First-principles data

With hybrid DFT (HSE06), we obtain for the ScIrCoIn(110) surface [F-43m] (t_film = 8.9 Å) a work function of 4.16 eV. Calculations on the CrNiN2(110) surface [I-42d] (t_film = 9.1 Å) with DFT-LDA (remark: doubtful) yield a work function of 5.37 eV. Calculations on the (110) surface of Y3Cu2 [Cmmm] (12.7 Å film) with DFT (r2SCAN) yield a work function of 3.19 eV. With r²SCAN+D3(BJ), we obtain for the Ag5Cu4(10-10) surface [P31m] (t_film = 16.5 Å) a work function of 4.20 eV. With HISS, we obtain for the HfPdNiAl(11-20) surface [P-6m2] (t_film = 6.2 Å) a work function of 4.40 eV. With DFT-LDA, we obtain for a 2D sheet of cupric bromide (CuBr2) [C2/m] (2L) a work function of 6.25 eV. Calculations on the Ba2CuO3(100) surface [Immm] (t_film = 7.5 Å) with hybrid DFT (HSE06) yield a work function of 2.02 eV. Calculations on a 2D sheet of TaMoS3Se [Pmc21] (2L) with MS0 (remark: doubtful) yield a work function of 6.10 eV. With r²SCAN+SOC, we obtain for the Ta3Mo(001) surface [P21/m] (t_film = 11.0 Å) a work function of 3.97 eV. With DFT (r2SCAN), we obtain for the Co3NiAl3(11-20) surface [R3m] (t_film = 6.6 Å) (remark: doubtful) a work function of 4.28 eV. With vdW-DF3-opt2, we obtain for a (0001)-cut slab of V2Ru (approximately 13 Å thick, {111} in cubic notation) a work function of 4.21 eV. Calculations on the (100) surface of ZrNi2Si2 [P4/nmm] (5.7 Å film) with r²SCAN+rVV10 yield a work function of 4.62 eV. With SCAN+rVV10, we obtain for the MgAgCu2(100) surface [I4/mmm] (t_film = 9.6 Å) (remark: doubtful: the k-mesh, or the interpolation on it, may be too coarse) a work function of 4.03 eV. Calculations on a (11-20)-cut slab of MgScIr2Ga2 (about 9 Å thick, with germanium in place of the outermost gallium) with DFT (r2SCAN) (remark: doubtful) yield a work function of 4.39 eV. Calculations on the (110) surface of TaOsSb [F-43m] (6.5 Å film) with DFT-LDA yield a work function of 4.60 eV. With r²SCAN+rVV10, we obtain for the (11-20) surface of SrRuGe3 [P63/mmc] (9.2 Å film) a work function of 4.15 eV.